First-principles data

LDA on r²SCAN+rVV10 geometries run on unsupported (-111) nanosheet comprising 6 cationic layers of m-ZrO2 (P21/c), clean surfaces, 1 substitutional Hf for Zr in a 44 Å² lateral cell, dopants in the second cation layer (remark: the same calculation in r2SCAN+rVV10 missed its lab check) finished: segregation energy from the film's middle (negative if favorable) = -0.008 eV per Hf